Ca2Cu3Ga (space group P6_3/mmc), V_Ga^0, 36-atom simulation cell | DFT (PBEsol) | density of states within about 0.4 eV of the Fermi level 0.477 states/eV per atom
O4TiW (100) (space group P2_12_12), film 4.6 angstroms in thickness | DFT (PBEsol) | surface energy 1.31 J/m2
AuCdRbS2 (001) (space group Pcca), film 7.0 angstroms in thickness | DFT (PBEsol) | surface energy 0.45 J/m2
As3Ga5PSb (space group R3m), Si_As (site 1 of 3), site fraction 1/12 | r²SCAN+rVV10 | substitution energy 1.07 eV
Co2Sc (10-10) (space group P6_3/mmc), film 4.1 angstroms in thickness | PBEsol+DMFT | largest lasting moment of a d shell in the paramagnet 1.530 μB | largest instantaneous moment of a d shell 1.802 μB
orthorhombic FeLuO3 (100) (space group Pnma), film 8.3 angstroms in thickness | r²SCAN+rVV10 | largest spin moment on one atom 4.046 μB
Cu7PdPt4 (space group P-3m1) | HSE12s | density of states within about 0.4 eV of the Fermi level 0.281 states/eV per atom
Nb8Ta (100) (space group I4/mmm), film 4.9 angstroms in thickness | SevenNet-l3i5 (machine-learned potential) | surface energy 2.18 J/m2
CePPd (space group P6_3/mmc) | r2SCAN meta-GGA | magnetic moment 0.33 μB/atom
AlSb2Y6 (10-10) (space group P-62m), film 14.1 angstroms in thickness | HSEsol (remark: doubtful: it includes the strain energy of another functional's geometry) | surface energy 0.91 J/m2
MgCe (space group Pm-3m) | PBEsol+SOC | calculated band gap 0.00 eV [measured: band gap = 0 eV (CsCl type, a metal, no gap)]
Al3As3Ga5P5 (space group Pm), Si_P (site 5 of 5), site fraction 1/10 | DFT (PBEsol) | substitution energy 1.23 eV
Mo3N6NbTi2 (space group R3), C_N (site 1 of 2), site fraction 1/24 | PET-OMat-S (machine-learned potential) | substitution energy 1.43 eV
AuNi3O (space group Pm-3m), V_Au^0, 35-atom simulation cell | r²SCAN+rVV10 | density of states within about 0.4 eV of the Fermi level 1.266 states/eV per atom
CaGaGePd2 (100) (space group P4/nmm), film 6.2 angstroms in thickness | r2SCAN meta-GGA | surface energy 1.08 J/m2
CoTi (100) (space group Pnma), film 13.0 angstroms in thickness | HSE06 hybrid DFT | work function 3.42 eV
S5SeZn6 (space group C222) | PET-OMAD-S (machine-learned potential) | volume 19.7 Å³/atom
AlGa2Ru3 (100) (space group Cmmm), film 4.2 angstroms in thickness | r²SCAN+SOC | work function 4.65 eV
NbTi (110) (space group P4/mmm), film 12.1 angstroms in thickness | SOGGA | surface energy 2.28 J/m2
AgIn3Rh2Y3 (space group P31m), V_In^0, 27-atom supercell, referenced to the pure elements | N12 (remark: doubtful: it includes the strain energy of another functional's geometry) | formation energy 1.35 eV
Hf2S5SeTi, Sb_Hf (next to 6 S) in a sheet, 16.7% Sb doping | HSE06 hybrid DFT | largest spin moment on one atom 0.135 μB
Ga2IrLa5 (100) (space group Pbam), film 11.9 angstroms in thickness | HSE06 hybrid DFT | work function 2.46 eV
Al2Mo5Ru (space group P-4m2), Cd_Al, site fraction 1/8 | rMS-RPBEl | density of states within about 0.4 eV of the Fermi level 0.557 states/eV per atom
MnFe2Pd3Ni3 (space group R32) | HSE06 hybrid DFT | volume 13.6 Å³/atom
AuRbTe (11-20) (space group P6_3/mmc), film 7.0 angstroms in thickness | MGGAC | ionization potential 4.72 eV
Mo2NbSe8V (space group P-6m2), P_Se (site 4 of 4), site fraction 1/24 | r2SCAN meta-GGA | largest spin moment on one atom 1.131 μB
Sr2Au4Ga3Ge (space group C222) | r2SCAN meta-GGA | lattice constant a 6.410 Å | lattice constant b 6.415 Å | lattice constant c 10.44 Å
Mn5Si3-type Si3Zr5, As_Si, site fraction 1/12 | DFT-LDA | density of states within about 0.4 eV of the Fermi level 0.557 states/eV per atom
FeSb3Zr5 (space group P6_3/mcm), Ni_Fe, site fraction 1/4 | DFT (PBEsol) | density of states within about 0.4 eV of the Fermi level 0.717 states/eV per atom | spin polarisation near the Fermi level -1.70 % | net spin moment of the cell 1.37 μB | largest spin moment on one atom 0.669 μB
MgPd2 (001) (space group Pnma), film 12.2 angstroms in thickness | r²SCAN+SOC | work function 4.09 eV
CLu3Tl (space group Pm-3m), Sr_Lu, site fraction 1/24 | SG4 (remark: doubtful: it includes the strain energy of another functional's geometry) | substitution energy 2.01 eV
As2CaLaPd5 (space group P4/mmm), V_Pd^0 (12-fold site), 36-atom simulation cell | MGGAC | density of states within about 0.4 eV of the Fermi level 0.367 states/eV per atom